DFT results

* monoclinic C$_{6}$Br$_{6}$ (space group P2$_{1}$/c), biaxially strained by +0.75% in the (100) plane: N12 electron band mass 0.66 m0
* tetragonal IrPtCuAl$_{6}$ (space group P4mm): TASK average DOS within approximately ±0.2 eV of the Fermi level 0.336 states/eV per atom